DFT results

RPBE ΔSCF on r2SCAN+rVV10 geometries gives a C atom (in a molecule with no bond to the surface; bonded to 3 H and N; one of 6 alike) of intact adsorbed HfCp(NMe2)3 on H/Ru(0001) (1 ML, fcc hollow) (coverage 0.99 per nm²) (remark: not checked against measurements; at best metastable, as a reacted form is lower) a core-level C 1s binding-energy shift (relative to C bonded to 3 H and N in gaseous HfCp(NMe2)3, after adding the adsorbate-free surface's work function) of -0.96 eV. LDA predicts that Sc-Mo co-doped m-HfO2 (P21/c), 6.25 cat% Sc and 3.12 cat% Mo (stress-free, one quasi-random Hf29Sc2MoO64 cell) has a mean static permittivity (at fixed strain) of 18.2, a lowest principal static permittivity (at fixed strain) of 14.7, a middle principal static permittivity (at fixed strain) of 18.9 and a highest principal static permittivity (at fixed strain) of 21.1. r²SCAN predicts that a single oxygen vacancy with an added NH unit near the amorphous Al2O3/amorphous InGaZnO4 heterointerface (0.2 Å into the amorphous InGaZnO4 from interface 1) (remark: one site in one model; the passivant doesn't stay bonded at the defect; this method missed its lab check) has a O-H bond length (charge state +5) of 0.970 Å, a harmonic O-H stretch wavenumber (charge state +5) of 3648 cm-1, an anharmonic O-H stretch wavenumber (charge state +5) of 3450 cm-1, a harmonic O-D stretch wavenumber (charge state +5) of 2656 cm-1 and an anharmonic O-D stretch wavenumber (charge state +5) of 2550 cm-1. PBEsol gives the band of the bend of OH bonded to Hf (one mode per cell) at the reacting site before the step O-H* + MoF6 → O-MoF5* + HF on hydroxylated monoclinic HfO2(-111) with terminal and bridging OH densities of 2.3 and 2.3 nm⁻² respectively (1.3 nm² cell) (remark: such values missed their lab check in r2SCAN+rVV10; other bonds also changed, which the equation doesn't show) a harmonic wavenumber of 686 cm-1. r2SCAN + T-matrix gives Mg substituting for Ga in α-Ga2O3 (charge +1) (remark: not checked against measurements; the defect's scattering is probably a little low; a charged defect's resonance can depend on the cell's size) a lowest resonant phonon-scattering frequency (sharp or broad, from the scattering phase shifts) of 7.4 THz. PBEsol on r2SCAN geometries predicts that Rh diffusing by the vacancy mechanism in OsAl intermetallic (Pm-3m) (on Al's site, paired with a vacancy of Al) (remark: not checked against measurements; a lower, disordered structure isn't counted; in the lowest pair an atom of Os has filled the Al vacancy and left its own site empty) has a solute-vacancy binding energy (positive if they attract) of 0.92 eV. r²SCAN predicts that an O atom (bonded to 3 In; 3.77 Å from the defect) at an O vacancy holding one H (charge -1; as H on metal; the missing O was bonded to 3 In and 1 Ga; nearest metals In at 2.1 Å, In at 2.2 Å, Ga at 2.5 Å, In at 2.7 Å and In at 3.6 Å) in amorphous InGaO_x (In/Ga = 3/1) (remark: not checked against measurements; a learned potential made the glass; it may ionize in a larger cell; metals trap two of the electrons, and in HSE06 such forms are almost never as stable as charge +1; without the cell's charged background, about 0.2 eV higher per unit of positive charge; with the core hole its sign may differ) has an initial-state O 1s binding-energy shift (relative to its element's mean in the defect-free film) of -0.11 eV and an initial-state O 1s binding-energy shift (relative to the same atom without the defect) of -0.01 eV. LAK on r2SCAN geometries predicts that an O atom (neighbours Ga at 1.91 Å (which has 3 O), In at 2.09 Å (6 O), In at 2.10 Å (6 O); 3.18 Å from the defect) at an O vacancy (charge 0; the missing O was bonded to 1 In and 2 Ga; nearest metals Ga at 1.5 Å, Ga at 1.8 Å, In at 2.9 Å, In at 2.9 Å and Zn at 3.2 Å) in amorphous mixed oxide of indium, gallium and zinc in the atomic proportions 1:2:1 (remark: such values missed their lab check; a learned potential made the glass) has a quadrupole coupling C_Q of ¹⁷O of 3.20 MHz and a field-gradient asymmetry η of 0.12.